Computed values

According to r2SCAN+rVV10, half-Heusler TaFeSb(110) (space group F-43m, no. 216) (spin-restricted) has a specific surface energy of 2.53 J/m^2. According to DFT-r2SCAN, a (01-12)-oriented surface of strontium rhodium oxide (Sr3Rh2O9) (space group R-3c, no. 167) (remark: may be polar) has a specific surface energy of 0.98 J/m^2. At the DFT-r2SCAN level, a (112)-oriented surface of scandium palladium tin silicide (Sc7Pd40Sn8Si) (space group I4/mmm, no. 139) shows a specific surface energy of 1.58 J/m^2. At the DFT-r2SCAN level, the (20-25) surface of Pd4Sn (space group R-3m) shows a specific surface energy of 1.26 J/m^2. At the DFT-PBEsol level, a (010)-oriented surface of hafnium silicide (HfSi) (space group Cmcm, no. 63) shows a specific surface energy of 2.00 J/m^2. According to DFT-r2SCAN, a (112)-oriented surface of strontium zinc oxide (Sr2ZnO3) (space group Immm, no. 71) has a specific surface energy of 1.00 J/m^2. At the DFT-r2SCAN level, Co3 Fe1 Ga1 Ge1 Ti2(100) (space group P4/nmm, no. 129) shows a specific surface energy of 2.25 J/m^2. At the DFT-r2SCAN level, the (100) surface of Be2InSi2N5 (space group C2) shows a specific surface energy of 2.46 J/m^2. According to r2SCAN+rVV10, F32 Ge7 Hf3 Tc1 Ti1(2-12) (space group P1, no. 1) (remark: may be polar) has a specific surface energy of 0.32 J/m^2. According to DFT-r2SCAN, C3 N3 Ta5(101) (space group C2/m, no. 12) has a specific surface energy of 1.51 J/m^2. According to r2SCAN+rVV10, intermetallic Pd4Pt5Bi(118) (space group I4/mmm, no. 139) has a specific surface energy of 1.80 J/m^2. According to DFT-r2SCAN, intermetallic Pd2AuPb(211) (space group P4/mmm, no. 123) has a specific surface energy of 0.85 J/m^2.